[PBE] Zr4Ni3PdSn4 (space group P-43m): shear sound speed (polycrystalline) = 2.954 km/s, elastic-constant Debye temperature TD = 360.3 K